First-principles data

According to DFT (r2SCAN), an extra Au atom in amorphous Ni50Ta50 (relaxed from the largest voids, mean over sites) (remark: not checked against measurements; a learned potential made the glass; other atoms move most in some hops) has a saddle-point solution energy of the lowest-barrier hop vs. bulk Au of 2.85 eV. According to PBEsol on r²SCAN geometries, an extra Nb atom in amorphous Zr41Si11N48 (relaxed from the largest voids, mean over sites) (remark: the same calculation in r2SCAN missed its lab check; a learned potential made the glass; an estimate, as the glass settled further at some sites; some hops end in hardly any well; the glass settled further at some sites; single hops understate the barrier to diffusion) has a saddle-point solution energy of the lowest-barrier hop vs. bulk Nb of 0.98 eV.